Computed values

DFT (r2SCAN) predicts that MgAlO5P (space group P21/c, no. 14) has a F_vib(50 K) of 95 meV/atom, a F_vib(100 K) of 95 meV/atom, a F_vib(200 K) of 89 meV/atom, a F_vib(298 K) of 77 meV/atom, a F_vib(600 K) of 11 meV/atom and a F_vib(1000 K) of -128 meV/atom. r²SCAN + spin-orbit coupling predicts that hole carriers in TaHfLaO6 (space group P-31c, no. 163) has a Seebeck coefficient (1e+18 cm⁻³ doping, 300 K) of 699 μV/K, a Seebeck coefficient (1e+19 cm⁻³ doping, 300 K) of 501 μV/K, a Seebeck coefficient (1e+20 cm⁻³ doping, 300 K) of 305 μV/K and a Seebeck coefficient (1e+21 cm⁻³ doping, 300 K) of 121 μV/K. DFT (r2SCAN) gives Nb8BaO14 (space group Pbam, no. 55) a barium phonon band centre of 103 1/cm, a niobium phonon band centre of 242 1/cm and an oxygen phonon band centre of 429 1/cm. r²SCAN + spin-orbit coupling gives electron transport in BiCaO3 (space group P21/c, no. 14) (remark: The undoped crystal's own electrons and holes change the coefficient by 10 μV/K or more up to 10¹⁸ per cm³ at 900 K, and the second set's often at heavier doping and lower temperature too. Those values hang on the gap, and on giving electrons and holes the same relaxation time. r2SCAN usually makes a gap too narrow. HSE06 gives these bands a gap of 1.44 eV) a Seebeck coefficient (1e+18 cm⁻³ doping, 300 K) of -447 μV/K, a Seebeck coefficient (1e+19 cm⁻³ doping, 300 K) of -256 μV/K, a Seebeck coefficient (1e+20 cm⁻³ doping, 300 K) of -112 μV/K and a Seebeck coefficient (1e+21 cm⁻³ doping, 300 K) of -49 μV/K.